Computed values

Task: estimate the r2SCAN result for Zr2Rh3Ir3 [Pmmm].
Answer: resistivity times mean free path along worst axis 8.88 ×10⁻¹⁶ Ω m²

Task: estimate the r2SCAN result for La2Rh3 [Fdd2].
Answer: resistivity times mean free path along worst axis 35.9 ×10⁻¹⁶ Ω m²

Q: What does r2SCAN give for La6MgFe2 [Immm]?
A: The resistivity times mean free path along worst axis is 42.3 ×10⁻¹⁶ Ω m² and the spin polarisation of current is 14 %.

Q: What does r2SCAN give for CaAg2SnSe4 [Imma]?
A: The resistivity times mean free path along worst axis is 70.9 ×10⁻¹⁶ Ω m².

Task: estimate the r2SCAN result for Ti2Ta4C3Sb3 [C2/c].
Answer: resistivity times mean free path along worst axis 21.7 ×10⁻¹⁶ Ω m²

Q: What does r2SCAN give for Pt2AuAl4 [C2/m]?
A: The resistivity times mean free path along worst axis is 28.9 ×10⁻¹⁶ Ω m².

Task: estimate the r2SCAN result for Ni5SbAs [P4/mmm].
Answer: resistivity times mean free path along worst axis 11.9 ×10⁻¹⁶ Ω m² and spin polarisation of current 23 %

Q: What does r2SCAN give for WMoRuRh [Pmmm]?
A: The resistivity times mean free path along worst axis is 6.60 ×10⁻¹⁶ Ω m².